Calculated properties

r²SCAN run on VNbO4 (Cmmm) finished: net magnetization = 0.32 Bohr magnetons per atom
GGA-PBEsol run on ordered Cd0.8Zn0.2Se (#119) finished: hole effective mass m_h* harmonically averaged over directions = 0.148 m_e